Simulation summary

When the reaction Y-O-H* + Sn(NMe2)4 → Y-O-Sn(NMe2)3* + HNMe2 (next cycle's ligand exchange; following O-H* + YCp3 → O-Y(C5H5)2* + CpH and then O-Y(C5H5)2* + H2O → O-Y(C5H5)(OH)* + CpH and then O-Y(C5H5)(OH)* + H2O → O-Y(OH)2* + CpH; the grafted Y is bonded to three O and one OH of the surface) on α-cristobalite SiO2(101) with 4.9 single silanols per nm² (1.63 nm² cell) is calculated with r2SCAN+rVV10 (remark: a surface group had already gained or lost an atom, unlike in the equation; the starting fragment isn't quite the equation's), the saddle-point distance R(H···N) of the bond formed in the reaction is 1.33 Å, the saddle-point distance R(Sn···O) of the bond formed in the reaction is 2.11 Å, the TS bond length of the scissile O-H bond is 1.20 Å, the TS bond length of the scissile Sn-N bond is 2.22 Å and the lower limit of the transition-state imaginary vibrational frequency is 1090 1/cm.

We ran r2SCAN+rVV10 on the reaction Si-H* + Sb(NMe2)3 → Si-Sb(NMe2)2* + HNMe2 (ligand exchange on a hydrogen-ended surface) on Si(100) (2×1) surface with two H per dimer, one on each dimer atom (1.18 nm² cell) and found that its R(H-N) in the transition-state geometry, new bond is 1.39 Å, its R(Sb-Si) in the transition-state geometry, new bond is 3.84 Å, its d(Si–H) at the TS (bond cleaved) is 1.77 Å, its d(Sb–N) at the TS (bond cleaved) is 2.16 Å and its lower limit of the transition-state imaginary frequency is 1009 1/cm.